DFT results

LAK on r2SCAN geometries predicts that a Ga atom (bonded to 4 O; 3.87 Å from the defect) at interstitial H (charge +1; as a hydroxyl; nearest metals Ga at 2.5 Å, In at 2.6 Å, In at 2.8 Å, Zn at 2.8 Å and Ga at 2.8 Å) in InGaZnO₄ in the amorphous state (remark: such values missed their lab check; a learned potential made the glass) has a ⁷¹Ga quadrupole coupling constant (C_Q) of -13.5 MHz.

HSE06 on r2SCAN geometries gives a Ga atom (bonded to 5 O at 1.88 to 2.09 Å) in amorphous indium gallium zinc oxide with an atomic ratio of In:Ga:Zn = 2:2:1 (defect-free, quenched sample 1) (remark: such values missed their lab check; a learned potential made the glass) a ⁷¹Ga quadrupole coupling constant (C_Q) of -6.8 MHz.